[r2SCAN] trigonal SrBiSbO6 (No. 149): electron band mass = 0.47 m_0